aqueous cleavage of the Si-Si bond of Si(OH)3-Si(OH)3 (a cluster model of silicon) by F⁻, explicit solvation by 3 further H2O, 1 mol dm⁻³ etchant, by an associative mechanism by ωB97M-V/SMD//B3LYP-D4 (remark: this method missed its lab check) -> electronic energy of the reactant complex relative to the separated reactants -81.9 kJ/mol, electronic energy of the first transition state relative to the separated reactants (Si-F forms) -64.6 kJ/mol, electronic energy of the first intermediate relative to the separated reactants (adduct) -70.3 kJ/mol, electronic energy of the second transition state relative to the separated reactants (Si-Si breaks) -26.5 kJ/mol, electronic energy of the second intermediate relative to the separated reactants (with the bond broken and a new group on the center) -57.7 kJ/mol, electronic energy of the third transition state relative to the separated reactants (H transfer) -41.4 kJ/mol
h-BN (space group P63/mmc), B on N's site, net spin 1 μB at charge +1 and 0 μB at charge 0 by r2SCAN + one-dimensional multiphonon theory with HSE06 coupling (remark: one vibration describes it poorly; depends on where the coupling is taken; such values missed their lab check badly, and real capture can be far faster) -> direct multiphonon capture cross-section at 300 K (hole capture at charge 0) 7.8e-17 cm²